Computed values

Br6PdSe2 in P-1, no. 2 by r²SCAN+rVV10 => crystal density 4.55 g/cc, formation energy with respect to competing phases 0 meV atom⁻¹, E_coh per atom 2.32 eV per atom
Al2Ni2Si in P3m1, no. 156 by a calculation of the electrons' pair interaction (RPA screening on LDA's bands, with Morel-Anderson retardation) => μ* (ħω_ph = 25 meV) 0.07